## BrCs2IO8 (space group I-4m2, no. 119)
WC results
remark: doubtful: it includes the strain energy of another functional's geometry
energy of mixing ΔE_mix (reference states: CsO4Br and CsO4I, both in space group I41/amd): 1.832 meV per atom